DFT results

| crystal | space group | case | method | remark | smallest-magnitude principal value of the ¹⁷O hyperfine tensor [MHz] | ¹⁷O HFC principal value Aii (second largest in magnitude) [MHz] | ¹⁷O principal hyperfine coupling constant (largest in magnitude) [MHz] | core-polarization contribution to the ¹⁷O isotropic hyperfine coupling constant [MHz] |
|---|---|---|---|---|---|---|---|---|
| α-Al2O3 | R-3c | Pt replacing Al, charge 0, spin 1/2, about C1 symmetry, nucleus: O with 3 Al at 1.84 to 1.99 Å and 1 Pt at 2.00 Å, 2.0 Å from the atom with the most spin, mean of 2 alike | HSE | - | -7.40 | -7.54 | -16.7 | 1.66 |
| monoclinic Ga2O3 | - | Li replacing Ga, charge +1, spin 3/2, on the Ga site with 4 O at a mean 1.84 Å, about Cs symmetry, nucleus: O with 1 Li at 1.93 Å and 2 Ga at 2.03 Å, with the most spin | HSE | the ground state is unsure | 28.2 | 28.3 | -106 | 38.7 |
| B1 MgO | - | Ga-Ga pair (Ga_Mg–Ga_Mg), charge +1, spin 1/2, about C2v symmetry, nucleus: O with 1 Ga at 2.03 Å and 5 Mg at 2.12 to 2.20 Å, 3.67 Å from the atom with the most spin, mean of 2 alike | HSE | this charge is never the stable one | -9.26 | -9.29 | -10.4 | -0.11 |
| HfO2 | Pca21 | Ta-H pair (Ta_Hf–H_i), charge -1, spin 1/2, about C1 symmetry, nucleus: O with 3 Hf at 2.08 to 2.45 Å, 1 H at 2.09 Å and 1 Ta at 2.20 Å, 2.2 Å from the atom with the most spin | HSE | the electron may be partly the host's own | 3.38 | 5.95 | -8.24 | 1.59 |
| HfSiO4 | I41/amd | Co replacing Hf, charge -3, spin 1, about C2v symmetry, nucleus: O with 1 Si at 1.60 Å, 1 Hf at 2.00 Å and 1 Co at 2.25 Å, 2.25 Å from the atom with the most spin, mean of 2 alike | HSE | - | -7.82 | -7.97 | -14.2 | 0.74 |
| zircon-type ZrSiO4 | - | La replacing Zr, charge 0, spin 1/2, about C1 symmetry, nucleus: O with 1 Si at 1.65 Å and 1 Zr at 2.11 Å, with the most spin | HSE | the defect's images may have set the spin's place | 33.4 | 34.4 | -238 | 76.7 |
| monoclinic ZrO2 | - | Si-vacancy pair (Si_Zr–V_O), charge +1, spin 1/2, on the O site with 3 Zr at a mean 2.09 Å, about C1 symmetry, nucleus: O with 1 Si at 1.70 Å and 3 Zr at 2.22 to 2.64 Å, 3.85 Å from the atom with the most spin | HSE | this charge is never the stable one | -6.66 | -7.02 | -17.3 | 1.99 |
| wurtzite ZnO | P63mc | Cu-Ga pair (Cu_Zn–Ga_Zn), charge +1, spin 1/2, about C1 symmetry, nucleus: O with 1 Cu at 1.92 Å and 3 Zn at 1.96 to 2.00 Å, 1.92 Å from the atom with the most spin | HSE | - | -2.95 | -3.66 | -31.1 | 7.10 |
| ordered Hf0.5Zr0.5O2 | Pc | Mg-Si pair (Mg_Hf–Si_Hf), polar orthorhombic phase, Hf and Zr in alternate (001) planes, charge -1, spin 1/2, about C1 symmetry, nucleus: O with 2 Hf at 2.08 to 2.15 Å, 1 Zr at 2.20 Å and 1 O at 2.34 Å, 2.34 Å from the atom with the most spin | HSE | this charge is never the stable one | -5.63 | -6.42 | -113 | 30.6 |
| bixbyite Y2O3 | - | Sn replacing Y, charge -2, spin 1/2, on the Y site with 6 O at a mean 2.28 Å, about C3 symmetry, nucleus: O with 4 Y at 2.25 to 2.32 Å, 5.57 Å from the atom with the most spin, mean of 3 alike | HSE | this charge is never the stable one | -1.82 | -1.83 | -3.07 | 0.24 |
| rutile GeO2 | P42/mnm | As replacing Ge, charge 0, spin 1/2, about D2h symmetry, nucleus: O with 2 Ge at 1.87 Å and 1 As at 1.95 Å, 1.95 Å from the atom with the most spin, mean of 2 alike | HSE | this charge is never the stable one | -104 | -105 | -138 | 7.02 |
| α-quartz SiO2 | - | Re replacing Si, charge +1, spin 1, about C2 symmetry, nucleus: O with 2 Si at 1.60 to 1.62 Å, 4.14 Å from the atom with the most spin, mean of 2 alike | HSE | - | -0.42 | -0.52 | -1.29 | 0.08 |